We ran r²SCAN+rVV10+SOC on SnSTe [P-3m1] and found that its density of states within about 0.2 eV of the Fermi energy is 0.267 states/eV per atom.

We ran MS0 on CoRh2Pt [I-4m2] and found that its density of states within about 0.2 eV of the Fermi energy is 1.182 states/eV per atom, its average band velocity magnitude at E_F is 3.150 10⁵ m/s, its spin polarization around the Fermi energy is -37.61 % and its highest spin moment of any atom is 2.176 Bohr magnetons.

We ran DFT (r2SCAN) on CoAlF6 [R-3] (remark: doubtful: the run may have ended in a false, metastable or unconverged electronic or spin state) and found that its density of states within about 0.2 eV of the Fermi energy is 0.649 states/eV per atom and its spin polarization around the Fermi energy is -100 %.

When Pb4CGe3 [P-4m2] ((001) plane strained biaxially by +1.5%) is calculated with hybrid DFT (HSE06), the density of states within about 0.2 eV of the Fermi energy is 0.228 states/eV per atom, the elastic strain energy is 3.020 meV per atom and the average in-plane stress (tensile positive) is 1.038 GPa.

We ran HSE12s on Nb2W3Al [R-3m] (at the lattice parameters of Nb2V3Al) and found that its density of states within about 0.2 eV of the Fermi energy is 0.324 states/eV per atom.

When LiAg2Si [Fm-3m] (at the lattice parameters of LiCu2Si) is calculated with HSE12s+SOC, the density of states within about 0.2 eV of the Fermi energy is 0.170 states/eV per atom and the average band velocity magnitude at E_F is 14.18 10⁵ m/s.

We ran hybrid DFT (HSE06) on BaAgBi [P-6m2] (on the lattice of BaAgSb) and found that its density of states within about 0.2 eV of the Fermi energy is 0.031 states/eV per atom.

We ran SCAN+rVV10 on TiZn2 [P-62m] (at the lattice parameters of ScZn2) (remark: doubtful: the average over energy may be far from the value at the Fermi level itself, and can even change the other way) and found that its density of states within about 0.2 eV of the Fermi energy is 0.648 states/eV per atom.

When La2Ir2Ni [Immm] ((001) plane strained biaxially by +4.5%) is calculated with v2-sregTM, the density of states within about 0.2 eV of the Fermi energy is 0.534 states/eV per atom.

We ran hybrid DFT (HSE06) on iridium monoboride [Cmcm] and found that its density of states within about 0.2 eV of the Fermi energy is 0.131 states/eV per atom.

We ran DFT (PBEsol) on rocksalt scandium monoselenide and found that its density of states within about 0.2 eV of the Fermi energy is 0.591 states/eV per atom and its average band velocity magnitude at E_F is 6.700 10⁵ m/s.

We ran hybrid DFT (HSE06) on B2 LaAg and found that its density of states within about 0.2 eV of the Fermi energy is 0.643 states/eV per atom and its average band velocity magnitude at E_F is 6.406 10⁵ m/s.

When Pd4S [P-421c] (+2.4% uniaxial strain along [100]) is calculated with DFT (PBEsol), the density of states within about 0.2 eV of the Fermi energy is 0.526 states/eV per atom, the elastic strain energy is 4.067 meV per atom and the stress along the uniaxial loading direction (positive for tension) is 3.710 GPa.

We ran hybrid DFT (HSE06) on Ti2GaN [R3m] and found that its density of states within about 0.2 eV of the Fermi energy is 0.333 states/eV per atom and its average band velocity magnitude at E_F is 4.635 10⁵ m/s.

We ran DFT (LDA) on InGeTe2 [R-3m] (uniaxially strained by +1% along [1-100], zero transverse strain) and found that its density of states within about 0.2 eV of the Fermi energy is 0.412 states/eV per atom, its average band velocity magnitude at E_F is 7.636 10⁵ m/s, its elastic strain energy is 0.725 meV per atom and its stress along the uniaxial loading direction (positive for tension) is 0.833 GPa.

When Mg3Si2 [P4/mbm] is calculated with BEEF-vdW, the density of states within about 0.2 eV of the Fermi energy is 0.275 states/eV per atom.